compound & space group & system & method & remark & surface energy γ [J m-2] \\
\hline
Mg2Pd4Sn3 & C2/m & (110) surface, 7.8 Å film & HSE & doubtful: it includes the strain energy of another functional's geometry & 0.97 \\